DFT results

A surface Co atom (bonded to 9 Co, and to 2 C of the adsorbate; 0.2 Å above the adsorbate-free surface's top heavy atom) beside reacted AlEt3 (split into C4H10Al (on Co) and C2H5 (on Co)) on clean (0001) surface of cobalt (coverage = 1.19/nm2) was studied in r2SCAN+rVV10 (remark: other products may be lower), where its lower end of the Co–Co bond-length range equals 2.48 angstrom, its maximum Co–Co bond length equals 2.52 angstrom, its shortest Co–C bond length to the adsorbate equals 2.16 angstrom and its distance from Co to its farthest bonded C neighbour in the adsorbate equals 2.36 angstrom.